DFT results

Q: What does r2SCAN give for La3Ni6Al2(100) (Im-3m)?
A: The surface energy is 1.15 J/m².

Q: What does r2SCAN give for cementite-type Pd3P(011)?
A: The surface energy is 1.32 J/m².

Task: estimate the r2SCAN result for the (201) surface of Ca2PtO4 (Cmmm).
Answer: surface energy 0.95 J/m²

Task: estimate the r2SCAN+rVV10 result for beta-pyrochlore CsOs2O6(110).
Answer: surface energy 1.03 J/m²